{"formula": "LaY2ScP4", "sg": "P2/m", "case": "Sn substituting for P (next to 1 La, 2 Sc and 3 Y), 1 in 16", "xc": "AM05", "average DOS within approximately ±0.4 eV of the Fermi level [states/eV per atom]": 0.254}
{"formula": "Cu2Ni4Pd", "sg": "Cm", "xc": "BEEF-vdW", "average DOS within approximately ±0.4 eV of the Fermi level [states/eV per atom]": 1.296, "near-EF spin polarization [%]": -51.21, "largest local spin magnetic moment μ_spin [Bohr magnetons]": 0.586}
{"formula": "CaTi2Ga4", "sg": "I4/mmm", "xc": "HISS", "average DOS within approximately ±0.4 eV of the Fermi level [states/eV per atom]": 0.515}
{"formula": "V5Se2S2", "sg": "C2/m", "case": "S_Se (q = 0), 27-atom host supercell", "xc": "HISS", "average DOS within approximately ±0.4 eV of the Fermi level [states/eV per atom]": 0.388}
{"formula": "Ti2AlC MAX phase", "sg": "P63/mmc", "case": "Ir substituting for Al, 12.5% Ir", "xc": "PBEsol", "average DOS within approximately ±0.4 eV of the Fermi level [states/eV per atom]": 0.534}
{"formula": "SrAuSbSe3", "sg": "P21/m", "case": "neutral Au vacancy, 24-atom cell", "xc": "SOGGA", "average DOS within approximately ±0.4 eV of the Fermi level [states/eV per atom]": 0.131}
{"formula": "Cs2PbCrCl6", "sg": "I4/m", "case": "Sn_Pb, 1 of 4 replaced", "xc": "PBEsol", "average DOS within approximately ±0.4 eV of the Fermi level [states/eV per atom]": 0.202, "near-EF spin polarization [%]": 100, "total spin magnetic moment of the cell [Bohr magnetons]": 16, "largest local spin magnetic moment μ_spin [Bohr magnetons]": 3.441}
{"formula": "ZrNi2Si2", "sg": "I4/mmm", "case": "vanadium replacing silicon, 1 of 10 replaced", "xc": "PBEsol", "average DOS within approximately ±0.4 eV of the Fermi level [states/eV per atom]": 0.648}
{"formula": "LaOsGe3", "sg": "I4mm", "xc": "v2-sregTM", "average DOS within approximately ±0.4 eV of the Fermi level [states/eV per atom]": 0.369}
{"formula": "Cr4AgZnTe2Se6", "sg": "R3m", "xc": "HSE06", "average DOS within approximately ±0.4 eV of the Fermi level [states/eV per atom]": 0.229, "near-EF spin polarization [%]": 35.43, "largest local spin magnetic moment μ_spin [Bohr magnetons]": 3.208}
{"formula": "γ′-Ni3Al", "sg": "Pm-3m", "case": "Au_Al, 1 of 8 replaced", "xc": "LDA", "average DOS within approximately ±0.4 eV of the Fermi level [states/eV per atom]": 1.175, "near-EF spin polarization [%]": -18.00, "largest local spin magnetic moment μ_spin [Bohr magnetons]": 0.216}
{"formula": "HfTi2Ni2Si3", "sg": "Pm", "case": "Cu_Ni (5-fold site), 1 of 8 replaced", "xc": "LDA", "average DOS within approximately ±0.4 eV of the Fermi level [states/eV per atom]": 0.824}
{"formula": "NbWS3Se", "case": "Sb substituting for Se in a sheet, 1 in 6", "xc": "r²SCAN+SOC", "average DOS within approximately ±0.4 eV of the Fermi level [states/eV per atom]": 0.403}
{"formula": "Sc3Pd2NiSn3", "sg": "P-62m", "case": "Vac_Sc (q = 0), 27-atom host supercell", "xc": "r²SCAN", "average DOS within approximately ±0.4 eV of the Fermi level [states/eV per atom]": 0.404}
{"formula": "Ga4NPAs2", "sg": "Pmm2", "case": "Sb_P, 1 of 4 replaced", "xc": "PBEsol", "average DOS within approximately ±0.4 eV of the Fermi level [states/eV per atom]": 0.048}
{"formula": "Pd3Ag13", "sg": "Amm2", "xc": "vdW-DF3-opt1", "average DOS within approximately ±0.4 eV of the Fermi level [states/eV per atom]": 0.267}